Relaxed structures from a DFT study of 4H-SiC (P63mc) with Be on 2.78% of the Si sites (1.3×10²¹ cm⁻³); periodic array of neutral dopants, site beside 4 C (hexagonal), at the undoped r2SCAN lattice

They can include metastable forms, forms that only their symmetry keeps from distorting, and reference structures, such as a clean host or a free molecule. Many lattices were held, and may come from another functional.

A doped cell (1 Be, 36 C and 35 Si atoms), relaxed in r2SCAN on the undoped crystal's lattice:
72
Lattice="9.2335 0 0 -4.6167 7.9964 0 0 0 10.0772" pbc="T T T"
Si -1.522 2.645 0.007
Si 1.522 2.645 0.007
Si 4.617 2.665 0.005
Si 0 5.331 0.001
Si -3.087 5.356 0.007
Si 3.087 5.356 0.007
Si -1.565 7.992 0.007
Si 1.565 7.992 0.007
Be 0 0 0.084
C 0 0 1.896
C 3.076 -0.001 1.89
C 6.157 -0.001 1.89
C -1.537 2.665 1.89
C 1.537 2.665 1.89
C 4.617 2.665 1.89
C -3.078 5.333 1.89
C 0 5.331 1.887
C 3.078 5.333 1.89
Si 0 1.752 2.509
Si 3.076 1.776 2.518
Si 6.157 1.776 2.518
Si -1.539 4.442 2.519
Si 1.539 4.442 2.519
Si 4.617 4.444 2.518
Si -3.1 7.121 2.509
Si 0 7.109 2.519
Si 3.1 7.121 2.509
C 0 1.781 4.415
C 3.078 1.777 4.414
C 6.156 1.777 4.414
C -1.538 4.443 4.412
C 1.538 4.443 4.412
C 4.617 4.443 4.414
C -3.074 7.106 4.415
C 0 7.107 4.412
C 3.074 7.106 4.415
Si 0 0 5.031
Si -1.536 2.664 5.036
Si 1.536 2.664 5.036
Si 4.617 2.665 5.036
Si -3.077 5.334 5.036
Si 0 5.331 5.036
Si 3.077 5.334 5.036
Si -1.541 7.994 5.036
Si 1.541 7.994 5.036
C 0 0 6.921
C -1.537 2.667 6.923
C 1.537 2.667 6.923
C 4.617 2.665 6.926
C -3.076 5.331 6.923
C 0 5.331 6.925
C 3.076 5.331 6.923
C -1.538 7.994 6.923
C 1.538 7.994 6.923
Si 1.536 0.887 7.577
Si 4.617 0.889 7.558
Si 7.697 0.887 7.577
Si 0 3.553 7.557
Si 3.078 3.554 7.558
Si 6.155 3.554 7.558
Si -1.54 6.22 7.557
Si 1.54 6.22 7.557
Si 4.617 6.222 7.577
C 1.564 0.903 9.434
C 7.669 0.903 9.434
C 4.617 6.19 9.434
C 4.617 0.887 9.452
C 0 3.556 9.451
C 3.077 3.554 9.452
C 6.157 3.554 9.452
C -1.537 6.218 9.451
C 1.537 6.218 9.451

A doped cell (1 Be, 36 C and 35 Si atoms, net moment 0.5 μB), relaxed in r2SCAN on the undoped crystal's lattice:
72
Lattice="9.2335 0 0 -4.6167 7.9964 0 0 0 10.0772" pbc="T T T"
Si 3.078 0 0.001
Si 1.539 2.665 0.001
Si 4.616 2.665 0.001
Si 7.695 2.662 0
Si 0.003 5.333 0
Si 3.078 5.341 0.015
Si 6.152 5.333 0
Si 1.547 7.992 0.015
Si 4.608 7.992 0.015
C 0.03 0.017 1.868
C 3.078 0.001 1.889
C 6.126 0.017 1.868
C -1.539 2.668 1.887
C 1.539 2.665 1.889
C 4.616 2.665 1.889
C -3.076 5.33 1.887
C -0.002 5.33 1.887
C 3.078 5.297 1.868
Si -0.018 1.758 2.528
Si 3.078 1.777 2.525
Si 6.173 1.758 2.528
Si -1.539 4.442 2.522
Si 1.546 4.467 2.528
Si 4.61 4.467 2.528
Si -3.103 7.102 2.528
Si 0.025 7.102 2.528
Be 3.078 7.108 2.608
C -0.002 1.777 4.415
C 3.078 1.777 4.415
C 6.158 1.777 4.415
C -1.539 4.442 4.415
C 1.538 4.444 4.415
C 4.618 4.444 4.415
C -3.079 7.106 4.415
C 0.001 7.106 4.415
C 3.078 7.108 4.41
Si 1.538 2.666 5.037
Si 4.618 2.666 5.037
Si 7.695 2.664 5.04
Si 0.002 5.332 5.04
Si 6.154 5.332 5.04
Si 3.078 5.357 5.027
Si -1.539 7.995 5.037
Si 1.562 7.983 5.027
Si 4.594 7.983 5.027
C 0.003 0.002 6.926
C 6.153 0.002 6.926
C -1.539 2.666 6.928
C 1.538 2.666 6.924
C 4.618 2.666 6.924
C -3.078 5.331 6.928
C 0 5.331 6.928
C 3.078 5.328 6.926
C -1.539 7.995 6.924
Si 1.538 0.888 7.554
Si 4.617 0.888 7.554
Si 7.695 0.886 7.557
Si 0 3.554 7.557
Si 3.078 3.554 7.554
Si 6.156 3.554 7.557
Si -1.539 6.219 7.557
Si 1.541 6.221 7.557
Si 4.615 6.221 7.557
C 1.542 0.89 9.446
C 4.614 0.89 9.446
C 7.695 0.89 9.45
C 3.078 3.55 9.446
C 1.538 6.219 9.45
C 4.618 6.219 9.45
C 0 3.554 9.452
C 6.156 3.554 9.452
C -1.539 6.219 9.452
